Within PET-OMat-S (machine-learned potential), Sc substituting for Ca (site 1 of 2) in Ca3MnN4 (space group Pmn21) (1 in 12) is found to have a substitution energy E$_{sub}$ of -1.3 eV.
Within PET-OMat-S (machine-learned potential), Bi replacing Sb in ordered ScAs$_{0.5}$Sb$_{0.5}$ (space group #194) (1 in every 8 substituted) is found to have a substitution energy E$_{sub}$ of 0.6 eV.
Nb replacing Sc in NiAs-type ScTe (1 in every 24 substituted) was studied in GGA-PBEsol, where its substitution energy E$_{sub}$ equals 2.3 eV.
Within HSE, Na replacing Mg (site 1 of 2) in Mg$_{3}$In$_{2}$Ge$_{3}$N$_{8}$ (space group #81) (1 in every 6 substituted) is found to have a substitution energy E$_{sub}$ of 3.3 eV.
Within GGA-PBEsol, S substituting for P (4-fold site) in WP2 (space group Cmc21) (1 in 24) is found to have a substitution energy E$_{sub}$ of 0.3 eV.
Within r²SCAN+SOC, Te replacing I (5-fold site) in Ba$_{4}$PoI$_{4}$ (space group #12) (1 in every 12 substituted) (remark: doubtful: it includes the strain energy of another functional's geometry) is found to have a substitution energy E$_{sub}$ of -0.7 eV.
P_N in Ti₃AuN (space group Cmcm) (site fraction 1/6) was studied in vdW-DF (remark: doubtful: it includes the strain energy of another functional's geometry), where its substitution energy E$_{sub}$ equals 2.9 eV.
Within r²SCAN, Si replacing As (next to 3 Ga and 1 In) in ordered In$_{0.75}$Ga$_{0.25}$P$_{0.25}$As$_{0.75}$ (space group #156) (1 in every 12 substituted) is found to have a substitution energy E$_{sub}$ of 1.5 eV.
Within BEEF-vdW, As replacing Te (site 1 of 4) in Hf$_{3}$S$_{2}$Te$_{4}$ (space group #156) (1 in every 16 substituted) is found to have a substitution energy E$_{sub}$ of 0.6 eV.
Within SG4, Hf replacing W in WAl$_{5}$ (space group #15) (1 in every 6 substituted) (remark: doubtful: it includes the strain energy of another functional's geometry) is found to have a substitution energy E$_{sub}$ of -0.3 eV.
P substituting for O (site 1 of 2) in Mn2FeMoO6 (space group R3) (1 in 24) was studied in GGA-PBEsol (remark: doubtful), where its substitution energy E$_{sub}$ equals 4.0 eV.
Within MACE-MPA-0 (machine-learned potential), C replacing N (next to 4 In) in In$_{4}$GaAlN$_{6}$ (space group #146) (1 in every 12 substituted) is found to have a substitution energy E$_{sub}$ of 2.1 eV.